Computed values

According to DFT-LDA, YAlCO (P63mc) (remark: doubtful: it includes the strain energy of another functional's geometry) has a formation energy from the elements of -1.83 eV per atom.
At the HSE06 hybrid DFT level, tetragonal NaK₂F₃ (I4/mmm) (remark: doubtful: it includes the strain energy of another functional's geometry) shows a formation energy from the elements of -2.76 eV per atom.
At the HSE06 hybrid DFT level, orthorhombic Sc₃Zr₃Ru₃CuPt₂ (Imm2) shows a formation energy from the elements of -0.87 eV per atom.
At the DFT-LDA level, hexagonal LiCu₆Ge (P6̄m2) shows a formation energy from the elements of -0.05 eV per atom.
At the r2SCAN meta-GGA level, orthorhombic TiAuZnSn (Pmmm) shows a formation energy from the elements of -0.28 eV per atom.
At the SCAN+rVV10 level, rhombohedral In₂Ga₂Al₃As₇ (R3m) (remark: doubtful: it includes the strain energy of another functional's geometry) shows a formation energy from the elements of -0.41 eV per atom.
At the HSE06 hybrid DFT level, cubic ZrIrAgAl (F4̄3m) shows a formation energy from the elements of -0.60 eV per atom.
According to PET-OMat-S (machine-learned potential), NiCu3 (P4/mmm) has a formation energy from the elements of 0.01 eV per atom.